First-principles data

LDA run on Ca6GeO8 (Fm-3m, no. 225), neutral point defect Li_i, 30 atoms/cell (remark: doubtful) finished: net spin magnetic moment per cell = 0.230 μ_B, maximum local spin moment = 0.064 μ_B
r2SCAN+D4 run on Al2SiS (I-42d, no. 122) finished: average volume per atom = 21.4 Å^3/atom
PBEsol run on LuSbO4 (P4/nbm, no. 125) (remark: doubtful: the cell is unstable against strain in DFT) finished: elastic tensor component C11 = 262.0 GPa, elastic tensor component C12 = 82.91 GPa, elastic tensor component C13 = 113.3 GPa, elastic tensor component C33 = 350.6 GPa, elastic tensor component C44 = -124.2 GPa
PBEsol run on CdLiCsO2 (P-1, no. 2) (remark: doubtful: it relaxed to a cell whose proportions differ from the given one's by over 8%; without LO-TO splitting) finished: top zone-centre optical mode = 489 cm^-1